First-principles data

crystal & symmetry & system & method & result \\
\hline
NaP2SbS6 & No. 4 & - & DFT-r2SCAN & lattice constant a 6.549 Å; lattice constant b 7.715 Å; lattice constant c 9.405 Å \\
Sr-Pd-Sn-Bi compound Sr3PdSn3Bi2 & No. 157 & - & DFT-HSE06 & density of states within about 0.4 eV of the Fermi level 0.405 states/eV per atom \\
CsMgH3 & R-3m & O substituting for H (site 1 of 2), 11.1% O & DFT-PBEsol & net spin moment of the cell 0.964 μB; largest spin moment on one atom 0.220 μB \\
Bi2TeSe3Cl8 & No. 1 & - & M06-HF & computed band gap 5.8 eV \\